First-principles data

According to ωB97M-V//r²SCAN+rVV10, the etch step (*Si)3SiCl + Cl2(g) → (*Si)2SiCl2 + *SiCl (Cl2 breaking the Si-Si back bond) on Si(111) with every top Si atom bearing a single Cl (1.15 nm² cell) (remark: not checked against measurements) has a binding energy of the reactant on the surface before reaction (negative if bound) of -0.18 eV.